compound; space group; functional; remark; result
KGd(CO3)F2; Fddd; r²SCAN; -; "energy above hull 0.0 meV/atom; cohesive energy 5.78 eV/atom; density 4.59 g/cm³"
LaOsSi3; I4mm, No. 107; r²SCAN; -; "absorption of a small sphere in water (400 to 700 nm) 14 μm²/μm³; absorption of a small sphere in water (700 to 1350 nm) 4.4 μm²/μm³"
AgScP2O7; C2; r2SCAN shifted to the HSE06 gap; -; "onset of direct absorption at 1 per μm 5.36 eV; computed onset above band gap 0.40 eV; onset of direct absorption at 10 per μm 6.47 eV; direct absorption at 589 nm 0.00 per μm; efficiency of an ideal solar cell 0.5 μm thick by direct absorption 0.0 %"
CoCrPaO6; P-1, No. 2; r2SCAN+U; -; "energy above hull 169 meV/atom; density 6.59 g/cm³; formation energy with spin-orbit coupling -2.417 eV/atom"
Ba2PuO5(OH); P1, No. 1; r²SCAN; -; mean electron mass 27.00 m_e
ScCo4P2; P42/mnm, No. 136; r²SCAN; -; "mean Bader charge (Sc) 1.64 e; mean Bader charge (Co) 0.03 e; mean Bader charge (P) -0.88 e"
CrRh4Ga3; R-3m; r²SCAN; -; "mean Bader charge (Cr) 0.97 e; mean Bader charge (Rh) -0.70 e; mean Bader charge (Ga) 0.61 e"
Ac2NbVO6; R-3, No. 148; r2SCAN+U; -; "hole mass (in the ab plane) 8.0 m_e; hole mass (along c) 1.2 m_e"
Rb5As2Br2; Cmce, No. 64; r2SCAN+rVV10 shifted to the HSE06 gap; -; "refractive index at long wavelengths 2.03; electronic permittivity 4.13; refractive index at 589 nm 2.21; birefringence at long wavelengths 0.159; birefringence at 589 nm 0.184; onset of direct absorption at 1 per μm 1.36 eV"
V4GaAl3; C2/m; r²SCAN; -; computed band gap 0.00 eV
Sr2RuZnN; P4/mmm; r²SCAN; -; "absorption of a small sphere in water (400 to 700 nm) 31 μm²/μm³; absorption of a small sphere in water (700 to 1350 nm) 5.9 μm²/μm³"
Fr2NpO2Br4; P21/c, No. 14; HSE06; -; computed least direct gap 2.77 eV
TaSbS4; P2/m, No. 10; r2SCAN+rVV10; -; "mean Bader charge (Ta) 2.14 e; mean Bader charge (Sb) 1.41 e; mean Bader charge (S) -0.89 e"
Sr2AgSn3; Cm, No. 8; r²SCAN; -; "mean Bader basin volume (Sr) 21.1 Å³; mean Bader basin volume (Ag) 27.7 Å³; mean Bader basin volume (Sn) 34.7 Å³"
Y3AsSe6; Cmc21; r2SCAN+rVV10; -; "nearest neighbours (As–Se) 2.45 Å; nearest neighbours (Y–Se) 2.82 Å"
CeYC2Br2; Cm, No. 8; r2SCAN+rVV10; -; "magnetisation 0.082 T; spin polarisation at Fermi level 16 %"
Hf2Si; I4/mcm, No. 140; r²SCAN; -; "reflectance (450 nm) 45 %; reflectance (550 nm) 48 %; reflectance (633 nm) 49 %; reflectance (650 nm) 49 %"
Ca9B2C4Cl8; Cmcm; r2SCAN + spin-orbit coupling; -; "valence spin splitting 0.00 meV; valence spin splitting coefficient α 0.00 eV Å; conduction spin splitting 0.00 meV; conduction spin splitting coefficient α 0.00 eV Å"
NaNi4(CO3)3(OH)3·3H2O; P63, No. 173; r2SCAN+U+rVV10; -; hole mass (along c) 4.7 m_e
IrCuCdH6; C2, No. 5; r²SCAN; -; "field gradient Vzz (Cu) 9.58 ×10²¹ V/m²; field gradient's asymmetry (Cu) 0.03; quadrupole coupling size (Cu) 51.0 MHz; highest NQR line (Cu) 25.5 MHz; field gradient Vzz (Cd) -28.6 ×10²¹ V/m²; field gradient's asymmetry (Cd) 0.16"
Mg3HfZr12; P4/mmm, No. 123; r²SCAN; -; "field gradient Vzz (Hf) -7.50 ×10²¹ V/m²; field gradient's asymmetry (Hf) 0.00; quadrupole coupling size (Hf) 611 MHz; highest NQR line (Hf) 131 MHz"
Mg2MoB6; P6/mmm, No. 191; r²SCAN; metallic, and in good metals electrons carry most of the heat; "bulk over shear modulus 1.07; longitudinal sound speed 10.2 km/s; transverse sound speed 6.60 km/s; mean sound speed 7.25 km/s; Debye temperature 1036 K; minimum lattice thermal conductivity 3.0 W/(m K)"
C14H17N5OS2Zn; P-1, No. 2; HSE06; -; "computed least direct gap 3.24 eV; computed band gap with spin-orbit coupling 3.24 eV"
C6H10MnN8O; P-1, No. 2; r2SCAN+rVV10; -; "mean Bader basin volume (Mn) 9.9 Å³; mean Bader basin volume (C) 9.1 Å³; mean Bader basin volume (O) 18.7 Å³; mean Bader basin volume (N) 14.2 Å³; mean Bader basin volume (H) 5.2 Å³"